With r2SCAN+U+rVV10, we obtain for Co<sub>3</sub>Mn<sub>4</sub>O<sub>14</sub> (#136) a calculated electronic band gap of 0.0 eV. Calculations on MoSi2-type HfPd<sub>2</sub>(001) surface with r²SCAN yield a vacuum work function of 4.5 eV.